| Crystal | Symmetry | Case | Theory | Remark | Result |
|---|---|---|---|---|---|
| Nb on W's site beside C on S's site in free-standing monolayer 2H-WS2 | - | - | r2SCAN+rVV10 | such values missed their lab check | (-1/-2) defect level above the top of the valence band 2.30 eV; (-1/-2) defect level below the bottom of the conduction band -0.33 eV; Fermi-level position of the -1/-2 charge-state transition, with the vacuum level as zero -3.65 eV |
| luzonite AlGa₃As₄ | - | Pd substituting for Ga (Pd_{Ga}), chemically ordered alloy | DD-RSH-CAM | less sure for a partly filled d or f shell | (+1/0) defect level above the top of the valence band 0.26 eV; (+1/0) defect level below the bottom of the conduction band 1.63 eV; (0/-1) defect level above the top of the valence band 0.66 eV; (0/-1) defect level below the bottom of the conduction band 1.23 eV; (-1/-2) defect level above the top of the valence band 1.20 eV; (-1/-2) defect level below the bottom of the conduction band 0.69 eV |
| Mg3CdTe4 | P-43m | interstitial As, an ordered alloy | DFT-HSE06 | a lower state may be missing; spin-orbit coupling matters here, and is left out; the host's gap may be too narrow; this method missed its lab check | (+1/-1) defect level above the top of the valence band 1.42 eV; (+1/-1) defect level below the bottom of the conduction band 1.33 eV |
| wurtzite gallium(III) nitride | P6₃mc | Zn–Mg complex (Zn_{Ga}–Mg_{Ga}), total spin moment of 2 μB in the 0 charge state and 1 μB in the -1 charge state | DD-r2SCAN | - | (0/-1) defect level above the top of the valence band 0.41 eV; (0/-1) defect level below the bottom of the conduction band 3.28 eV |
| Al2SbAs | P-4m2 | Ni on Al's site, an ordered alloy | DD-RSH-CAM | spin-orbit coupling matters here, and is left out; may be too deep; less sure for a partly filled d or f shell; this method missed its lab check | (0/-1) defect level above the top of the valence band 0.33 eV; (0/-1) defect level below the bottom of the conduction band 1.09 eV |
| HZO (HfZrO₄) | Pc | H–Mg complex (Hᵢ–Mg_{Hf}), M_tot = 1 μ_B at q = 0, M_tot = 0 μ_B at q = -1, metastable state at q = -1 | DFT-HSE06 | one charge is never the lowest (negative U) | (0/-1) defect level above the top of the valence band 0.96 eV; (0/-1) defect level below the bottom of the conduction band 4.65 eV |
| hafnon (hafnium orthosilicate) | - | B substituting for Si (B_{Si}), total spin moment of 1 μB in the 0 charge state and 0 μB in the -1 charge state | DFT-r2SCAN | this method missed its lab check | (0/-1) defect level above the top of the valence band 0.53 eV; (0/-1) defect level below the bottom of the conduction band 5.47 eV |
| Al₈SbAs₇ | F4̄3m | Ti substituting for Al (Ti_{Al}), ordered alloy, 16e site, 4 As neighbours at a mean 2.48 Å | DD-RSH-CAM | less sure for a partly filled d or f shell; this method missed its lab check | (0/-1) defect level above the top of the valence band 1.31 eV; (0/-1) defect level below the bottom of the conduction band 0.48 eV |
| germanium-I | - | N–Ga complex (N_{Ge}–Ga_{Ge}), lowest formation energy configuration for each q | DFT-HSE06 | - | (-1/-2) defect level above the top of the valence band 0.69 eV; rate of change with pressure of E_T − E_V for the (-1/-2) level 31 meV/GPa; rate of change with pressure of E_C − E_T for the (-1/-2) level 20 meV/GPa |
| zinc-blende SiGe | F-43m | B on Si's site next to a vacancy of Si, an ordered alloy, net spin 1 μB at charge 0 and 2 μB at charge -1 | HISS | the spin is unsure; this method missed its lab check | (0/-1) defect level above the top of the valence band 0.55 eV; (0/-1) defect level below the bottom of the conduction band 0.80 eV |
| zinc-blende gallium(III) phosphide | - | Re substituting for Ga (Re_{Ga}), lowest formation energy configuration for each q | DFT-HSE06 | not checked against measurements | (0/-1) defect level above the top of the valence band 1.86 eV; rate of change with pressure of E_T − E_V for the (0/-1) level -2 meV/GPa; rate of change with pressure of E_C − E_T for the (0/-1) level -18 meV/GPa |
| Ge₄SeS₃ | P1̄ | Mo substituting for Ge (Mo_{Ge}), chemically ordered alloy, 2i site, 3 S neighbors, mean bond length 2.44 Å | DFT-HSE06 | a charge may not be stable; less sure for a partly filled d or f shell | (0/-1) defect level above the top of the valence band 1.17 eV; (0/-1) defect level below the bottom of the conduction band 0.47 eV; (-1/-2) defect level above the top of the valence band 1.38 eV; (-1/-2) defect level below the bottom of the conduction band 0.26 eV |